Computed values

compound & symmetry & method & result \\
\hline
Ag$_{2}$V$_{2}$O$_{7}$ & No. 12 & r2SCAN shifted to the HSE06 gap & RI at 589 nm (vibration direction 34° from a) 2.49; index of refraction for b-polarized light (589 nm) 1.59; refractive index at 589 nm at 27° to the c axis 2.04 \\
Al5Ge & Cmmm & r2SCAN & hyperbolic bandwidth 0.00 eV; average interband ε₂ between 800 and 2500 nm 84 \\
Ag$_{12}$Ga$_{3}$Sn & No. 123 & r2SCAN & reflectivity (450 nm) 55 %; reflectivity (550 nm) 86 %; reflectivity (633 nm) 90 %; reflectivity (650 nm) 90 % \\
VSbO$_{4}$ (vanadium antimonate) & No. 52 & r2SCAN & average V Bader charge 2.32 e; average Sb Bader charge 2.05 e; average O Bader charge -1.09 e \\
Bi$_{3}$CrSe$_{6}$ & No. 11 & r2SCAN+rVV10 & heat of formation -0.49 eV per atom \\
HfTaFeCo & F-43m & r2SCAN & ε$_{2}$^inter(0.5 eV) 64; ε$_{2}$^inter(0.75 eV) 28; ε$_{2}$^inter(1 eV) 19; ε$_{2}$^inter(1.25 eV) 17; ε$_{2}$^inter(1.5 eV) 16; ε$_{2}$^inter(2 eV) 22 \\
Cu$_{2}$Au$_{12}$Zn$_{5}$ & No. 12 & r2SCAN & Drude plasma frequency 5.58 eV; root-mean-square Fermi velocity 8.32 ×10⁵ m/s; ρλ 14.2 ×10⁻¹⁶ Ω m²; ħω_p,min 5.08 eV; largest intraband plasma frequency 5.96 eV; ρ × λ (best axis) 13.0 ×10⁻¹⁶ Ω m² \\
Cs$_{3}$(BH$_{4}$)(B$_{12}$H$_{12}$) & No. 195 & r2SCAN & calculated density 1.94 g/cm3 \\